{"compound": "Bi2Ge2O7", "space_group": "C2/m", "system": "(110) surface, 11.3 Å thick layer", "method": "r²SCAN", "electron affinity [eV]": 3.58}
{"compound": "YFe2Ge2", "space_group": "I4/mmm", "method": "HSE06", "density of states within about 0.4 eV of the Fermi level [states/eV per atom]": 0.302, "spin polarisation near the Fermi level [%]": -5.38, "largest spin moment on one atom [μB]": 1.376}